tetragonal lanthanum carbide (I4/mmm), at a pressure of 8 GPa by PBEsol (remark: without LO-TO splitting) → top optical phonon 1674 cm⁻¹